## hexagonal Ru (P6_3/mmc, No. 194), interstitial C atom at a coherent twin interface on the (10-11) plane
r²SCAN results
carbon Bader net charge at the most energetically favourable site within the fault: -0.86 e
shortest interatomic distance from C at its lowest-energy position in the fault: 1.988 Å
net atomic charge of C from Bader analysis, far from the fault: -0.90 e
nearest-neighbor distance of C far from the fault: 1.997 Å
relaxation volume far from the fault: 7.9 Å3

## bare (111)-oriented copper surface, C atom (bonded to 2 H, C and Si) of intact adsorbed Si(nPr)(OMe)3, θ = 0.67 nm⁻²
r²SCAN on r²SCAN+rVV10 geometries results
Bader atomic charge q(C) in the electronic ground state: -0.69 e